First-principles data

r²SCAN predicts that a thin (100)-oriented layer of Rh₂Ge (t ≈ 11 Å, outermost Rh atoms replaced with Co) (remark: doubtful) has a work function Φ of 4.3 eV.

GGA-PBEsol predicts that the (001) surface of YbNi4P2 [P42/mnm] (7.1 Å film) has a mean density of states in a window of roughly ±0.2 eV centred on E_F of 1.290 states/eV per atom.

PET-MAD-S 1.6 (machine-learned potential) gives Ga2AlInAs3Sb [Cm] a cell volume per atom of 26 Å³/atom.

r²SCAN gives the (110) face of CsFe₂Se₃ [Cmcm] (7.4 Å thick film) a net magnetic moment μ of 0.8 μB per atom.

PET-OMat-S (machine-learned potential) predicts that the (001) face of Hf₂CoNi₆ [C2/m] (11.9 Å thick film) has a specific surface energy of 2.2 J m⁻².

r²SCAN gives BaY₄In₅ [P4/mmm] a formation enthalpy of -0.6 eV/atom.

HSE06 predicts that the (001) face of Hf₂Ni₃Cu₄ [C2/m] (12.0 Å thick film) (remark: doubtful: it includes the strain energy of another functional's geometry) has a specific surface energy of 1.6 J m⁻².

PET-OMAD-S (machine-learned potential) gives Pt₇ZnCu [P312] a bulk modulus B_0 of 237 GPa.